Calculated properties

crystal, theory, remark, result
TaMoN (001) deposited on cubic CdSe (100), r²SCAN+rVV10, -, shortest nearest-neighbor distance across the interface 2.43 angstrom; interfacial dipole -1.06 eV
NbIr3 (111) deposited on AlPO4 (0001), r²SCAN+rVV10, -, shortest nearest-neighbor distance across the interface 2.12 angstrom
La2O2S (01-11) deposited on RbHoSe2 (10-11), r²SCAN+rVV10, -, ideal work of separation (W_sep) 0.923 J/m2; shortest nearest-neighbor distance across the interface 2.21 angstrom; interfacial dipole 0.167 eV
InGaAs (In content 68.75%)/InAlAs (In content 25%) heterojunction grown on InP(001), HSE06 with spin–orbit coupling, -, conduction band offset ΔEc (positive if lower in In0.6875Ga0.3125As) 0.915 eV; valence band offset ΔEv (positive if lower in In0.25Al0.75As) 0.361 eV; calculated band gap Eg of In0.6875Ga0.3125As 0.477 eV; calculated band gap Eg of In0.25Al0.75As 1.75 eV
TmN (100) deposited on ZnSiO3 (110), r²SCAN+rVV10, -, ideal work of separation (W_sep) 1.05 J/m2; shortest nearest-neighbor distance across the interface 2.03 angstrom; interfacial dipole -1.31 eV
Ir (111)/LaAlO3 (10−10) (rhombohedral perovskite structure), r²SCAN+rVV10, this method failed a lab check: a work of adhesion's change between two substrates, separation work 1.13 J/m2; work of adhesion (capped at twice the metal surface energy) 1.13 J/m2; wetting angle 128 degrees
P-3m1 HfSe2(0001) on Fm-3m ZrO2(111), r²SCAN+rVV10 with HSE06 band edges, -, valence band offset ΔEv (positive if lower in ZrO2) 1.64 eV; conduction band offset ΔEc (positive if lower in ZrO2) -2.36 eV
LaCu2 (10-11) deposited on PtSi (101), r²SCAN+rVV10, -, ideal work of separation (W_sep) 2.88 J/m2; shortest nearest-neighbor distance across the interface 2.34 angstrom; contact potential difference Φ(LaCu2) − Φ(PtSi) -1.78 eV
In (101) deposited on TiRu (111), r²SCAN+rVV10, -, ideal work of separation (W_sep) 3.55 J/m2; shortest nearest-neighbor distance across the interface 2.73 angstrom; contact potential difference Φ(In) − Φ(TiRu) -0.252 eV
Mg (0001) deposited on Ru (0001), r²SCAN+rVV10, -, ideal work of separation (W_sep) 3.04 J/m2; shortest nearest-neighbor distance across the interface 2.59 angstrom; contact potential difference Φ(Mg) − Φ(Ru) -1.28 eV
PtTl on amorphous Al2O3, r2SCAN meta-GGA, a learned potential made the glass, work function of the metal surface exposed by separating the interface 3.81 eV; work per unit area to separate the interface without relaxation 0.307 J/m2
Al (111) deposited on Ag2SO4 (001), r²SCAN+rVV10, -, shortest nearest-neighbor distance across the interface 1.88 angstrom; interfacial dipole -0.675 eV
Co3Ti–a-ZrO2 interface, r²SCAN with HSE06 band edges, a learned potential made the glass; doubtful, φBp 3.82 eV
Ti3SiC2 (0001)/BaPdS2 (110) interface, r²SCAN+rVV10 with HSE06 band edges, this method failed a lab check: a barrier's change between two metals on one substrate, φBn 0.0619 eV; φBp 1.14 eV
monolayer PbI2 on Ta(110), r²SCAN+rVV10 with HSE06 band edges, "the sheet didn't stay whole; this method failed a lab check: a barrier's change between two contacts, against spectra", φBp 1.63 eV
YCuS2 (100)/BaHCl (001) heterojunction, r²SCAN+rVV10 with HSE06 band edges, -, valence band offset ΔEv (positive if lower in BaHCl) 0.776 eV; conduction band offset ΔEc (positive if lower in BaHCl) -1.01 eV